Calculated properties

With r²SCAN, we obtain for CuSc2TaN4 [P21/c] an E_f of -1.47 eV per atom.
With r²SCAN, we obtain for the (103) surface of MnFe2Pd [Immm] a work function φ of 3.87 eV.